DFT results

1. Cu<sub>3</sub>CS<sub>4</sub> [I-42m], +1% uniaxial strain along [001], other dimensions held: HISS elastic strain energy 0.687 meV atom⁻¹, applied uniaxial stress (σ > 0 for tension) 1.296 GPa
2. AuCl<sub>3</sub> [P2<sub>1</sub>/c], +1% biaxial strain in the (001) plane, other dimensions held: r²SCAN+D3(BJ) elastic strain energy 0.078 meV atom⁻¹, mean in-plane normal stress in the tension-positive convention 0.271 GPa
3. antiperovskite Ba<sub>3</sub>SnO [Pm-3m], -3% biaxial strain in the (001) plane: WC elastic strain energy 18.28 meV atom⁻¹, mean in-plane normal stress in the tension-positive convention -3.326 GPa
4. Pb<sub>7</sub>SSe<sub>5</sub>Te [R3m], +3% uniaxial strain along [0001], other dimensions held: PET-OMat-S (machine-learned potential) elastic strain energy 3.866 meV atom⁻¹, applied uniaxial stress (σ > 0 for tension) 1.142 GPa
5. Ga2AlBP3Sb [P3m1], +0.75% biaxial strain in the (0001) plane: PET-MAD-S 1.6 (machine-learned potential) elastic strain energy 1.100 meV atom⁻¹, mean in-plane normal stress in the tension-positive convention 1.162 GPa
6. AlIn<sub>2</sub>Se<sub>3</sub> [P1], +3.6% uniaxial strain along [010], other dimensions held: SevenNet-0+D3(BJ) (machine-learned potential) elastic strain energy 7.730 meV atom⁻¹, applied uniaxial stress (σ > 0 for tension) 2.357 GPa
7. Cu<sub>2</sub>HgSiO<sub>4</sub> [Pmn2<sub>1</sub>], -2.25% uniaxial strain along [010], other dimensions held: PBEsol elastic strain energy 2.928 meV atom⁻¹, applied uniaxial stress (σ > 0 for tension) -2.788 GPa
8. Ni2Au3CuSn6 [P-31m], +1% biaxial strain in the (0001) plane: MACE-MPA-0 (machine-learned potential) elastic strain energy 1.828 meV atom⁻¹, mean in-plane normal stress in the tension-positive convention 1.401 GPa
9. hexagonal InGaO<sub>3</sub>, +3.38% shear strain between [11-20] and [0001]: PBEsol elastic strain energy 3.804 meV atom⁻¹, shear stress τ 3.118 GPa
10. Sr<sub>2</sub>Cu<sub>3</sub>O<sub>5</sub> [Immm], -0.75% biaxial strain in the (001) plane: PET-MAD-S 1.6 (machine-learned potential) elastic strain energy 0.961 meV atom⁻¹, mean in-plane normal stress in the tension-positive convention -1.708 GPa
11. Sb<sub>8</sub>Se<sub>5</sub>STe<sub>6</sub> [Cm], +1.5% uniaxial strain along [100]: MACE-MPA-0+D3(BJ) (machine-learned potential) elastic strain energy 0.535 meV atom⁻¹, applied uniaxial stress (σ > 0 for tension) 0.392 GPa
12. tetragonal LaVO<sub>4</sub> [I4<sub>1</sub>/amd], +1.5% biaxial strain in the (001) plane: CHGNet 0.3.0 (machine-learned potential) elastic strain energy 2.410 meV atom⁻¹, mean in-plane normal stress in the tension-positive convention 1.632 GPa
13. DyRuNi [Imma], -3.6% biaxial strain in the (100) plane, other dimensions held: PET-OMat-S (machine-learned potential) elastic strain energy 42.86 meV atom⁻¹, mean in-plane normal stress in the tension-positive convention -12.80 GPa
14. K<sub>3</sub>SbO<sub>4</sub> [P-43n], -4.5% biaxial strain in the (001) plane, other dimensions held: PBEsol (remark: doubtful: two programs disagree under PBEsol) elastic strain energy 25.80 meV atom⁻¹
15. LiMgFeO<sub>3</sub> [Imm2], -0.75% uniaxial strain along [001]: rigid-ion Morse (force field) elastic strain energy 0.375 meV atom⁻¹, applied uniaxial stress (σ > 0 for tension) -1.843 GPa
16. InGaP<sub>2</sub> [P3m1], +1.5% biaxial strain in the (0001) plane, other dimensions held: PET-OMat-S (machine-learned potential) elastic strain energy 5.071 meV atom⁻¹, mean in-plane normal stress in the tension-positive convention 2.221 GPa